{"formula": "La2BiO2", "sg": "I4/mmm", "xc": "DFT-LDA", "remark": "doubtful", "density of states within about 0.2 eV of the Fermi level [states/eV per atom]": 0.151}
{"formula": "NiFe2Cr2O8", "sg": "Cmce", "xc": "PBE+U", "largest spin moment on one atom [μB]": 4.260}
{"formula": "wurtzite SiC", "case": "-1.2% biaxial strain in the (10-10) plane", "xc": "GW (G0W0 from PBE)", "theoretical smallest direct gap [eV]": 4.940, "observed": "unstrained SiC (cubic, F-43m): smallest direct gap = 6.0 eV (300 K)"}
{"formula": "monoclinic ZnCdV2O7", "sg": "No. 5", "case": "C2 order with 100% unlike pairs", "xc": "DFT (PBE)", "volume [Å³ per atom]": 13.6}